| Compound | System | Functional | Remark | Most stable defect charge state with the Fermi energy at the valence-band maximum of Si0.75Ge0.25 [e] | Most stable defect charge when the Fermi energy is at the bottom of the Si0.75Ge0.25 conduction band [e] |
|---|---|---|---|---|---|
| V_Si defect in the near-interface region of SiO2-on-Si0.75Ge0.25(110) with Si0.75Ge0.25 pseudomorphically strained to Si | distance into Si0.75Ge0.25 from interface 2: 6.5 Å, first coordination shell of 2 Ge and 2 Si | hybrid DFT (HSE06) | one site in one model; shallow levels aren't counted | 0.00 | -1 |
| H at an interstitial site near the interface between HfO2/SiO2 and strained Si0.75Ge0.25(001) (in-plane lattice parameter of Si) | 0.3 Å into the amorphous SiO2 from interface 4, the lower (001) face of Si0.75Ge0.25 against SiO2, bonded to 1 O at charge +1, bonded to 1 Si at charge -1 | HISS | one site in one model; shallow levels aren't counted; its depth differs with its charge | 1 | -1 |